DFT (PBEsol) run on Mg2Zn3S2Te3 (R3m, no. 160) (remark: doubtful) finished: static dielectric constant = 10.2